Computed values

amorphous SiO2 with 4.1 OH per nm², reaction [C2H2N3]* + MoO2Cl2 → Cl* + [C2H2N3]MoO2Cl at a full inhibitor layer of 1,2,4-triazole (bound by triazole + OH* → C2H2N3* + H2O; 3.4 per nm²), less one molecule per cell,, 1.45 nm² cell
functional: r2SCAN+rVV10
remark: not checked against measurements; one patch of a glass that a learned potential made; the slab has a lower form
apparent barrier (transition state vs. separated reactants): 0.03 eV
activation energy from the adsorbed state: 1.12 eV
ΔE, separated reactants → separated products: 0.46 eV